First-principles data

| crystal | space group | measured | theory | remark | enthalpy of formation [eV/atom] |
|---|---|---|---|---|---|
| Fe₂RhCoAl₄ | P4/mmm | - | RPBE | doubtful: it includes the strain energy of another functional's geometry | -0.54 |
| CsKRuF₆ | F4̄3m | - | PW91 | doubtful: it includes the strain energy of another functional's geometry | -2.31 |
| LuPrSn₆ | P4/mmm | - | GGA-PBE | - | -0.47 |
| alpha-Al2O3 | R-3c | formation enthalpy -1675.7 kJ/mol (corundum, single crystal, 298.15 K, combustion calorimetry) | GGA-PBEsol | - | -3.10 |